Sr2ErGaS5 [#36] / r2SCAN / energy separation between the two highest valence bands 0.00 eV
rhodium trifluoride [#15] / r2SCAN / energy separation between the two highest valence bands 0.08 eV
RbTlRuBr6 [#149] / r2SCAN+rVV10 / energy separation between the two highest valence bands 0.00 eV
phosphorus oxybromide [#62] / r2SCAN+rVV10 / energy separation between the two highest valence bands 0.00 eV
dibromodichlorosilane [#15] / r2SCAN+rVV10 / energy separation between the two highest valence bands 0.04 eV
Li6SeO6 [R-3] / r2SCAN / energy separation between the two highest valence bands 0.01 eV
La2AgSbS5 [Cmc21] / r2SCAN / energy separation between the two highest valence bands 0.52 eV
RbZn4As3 [#166] / r2SCAN / energy separation between the two highest valence bands 0.00 eV
rubidium hexachloroplumbate [#225] / r2SCAN+rVV10 / energy separation between the two highest valence bands 0.00 eV
Cs3Sm(PO4)2 [#164] / r2SCAN / energy separation between the two highest valence bands 0.00 eV
ordered Cs0.4Li0.6I [#12] / r2SCAN+rVV10 / energy separation between the two highest valence bands 0.14 eV
half-Heusler HfPtGe [F-43m] / r2SCAN / energy separation between the two highest valence bands 0.00 eV
C17H18OS2 [#45] / r2SCAN+rVV10 / energy separation between the two highest valence bands 0.03 eV
Na2IrCuH6 [P-3m1] / r2SCAN / energy separation between the two highest valence bands 0.00 eV
Ga4Al2O9 [P-3c1] / r2SCAN / energy separation between the two highest valence bands 0.00 eV
Cs4AsF [#15] / r2SCAN+rVV10 / energy separation between the two highest valence bands 0.00 eV
SrZnSnF6 [#149] / r2SCAN / energy separation between the two highest valence bands 2.18 eV
SrSn2F6 [#15] / r2SCAN / energy separation between the two highest valence bands 0.17 eV
RbAg3ZrSe4 [#215] / r2SCAN+rVV10 / energy separation between the two highest valence bands 0.00 eV
half-Heusler TiIrAs / r2SCAN / energy separation between the two highest valence bands 0.00 eV
Ca2NbN3 [#64] / r2SCAN / energy separation between the two highest valence bands 0.10 eV
Na2BeGeSe4 [#82] / r2SCAN / energy separation between the two highest valence bands 0.50 eV
C6H14O [#12] / r2SCAN+rVV10 / energy separation between the two highest valence bands 0.15 eV
PdGa2Br4Cl4 [#12] / r2SCAN+rVV10 / energy separation between the two highest valence bands 0.00 eV
SrI2-type calcium chloride / r2SCAN / energy separation between the two highest valence bands 0.00 eV
HgCd4Se5 [R3m] / r2SCAN+rVV10 / energy separation between the two highest valence bands 0.00 eV
K3Er2TmO6 [#12] / r2SCAN / energy separation between the two highest valence bands 0.00 eV
Ba2ScHO3 [I4mm] / r2SCAN / energy separation between the two highest valence bands 0.17 eV
Y2HfO5 [Pnma] / r2SCAN / energy separation between the two highest valence bands 0.00 eV
CaHg3F8 [Pm-3m] / r2SCAN / energy separation between the two highest valence bands 0.00 eV
C6H5O3N [P21/m] / r2SCAN+rVV10 / energy separation between the two highest valence bands 0.40 eV
4H-silicon carbide [#186] / r2SCAN / energy separation between the two highest valence bands 0.00 eV